Task: estimate the HSE06 on r2SCAN geometries result for an O atom (bonded to 1 Ga and 3 Zn at 1.89 to 2.14 Å) in a-InGaZnO4 cooled at a rate of 270 × 10¹² K/s (quenched structure 5, no defects) (remark: such values missed their lab check; a learned potential made the glass).
Answer: ¹⁷O quadrupolar coupling constant C_Q -3.37 MHz